HSEsol predicts that rhombohedral Ge1 La2 Rh3 [R$\bar{3}$m] (-1.5% equibiaxial strain in (0001)) has a calculated energy gap of 0.0 eV.